| Formula | Space group | Theory | Electron DOS mass mde [m_0] | Electron effective density of states (Nc) at 300 K [per cm³] | E_CB2 − E_CB1 [eV] | Valence-band hole effective mass [m_0] | mh* (DOS) [m_0] | Effective density of states in the valence band at 300 K [per cm³] |
|---|---|---|---|---|---|---|---|---|
| C8H4FNO2 | P21/c | r2SCAN+rVV10 | 13 | 1.2e+21 | 0.00 | 17 | 13 | 1.2e+21 |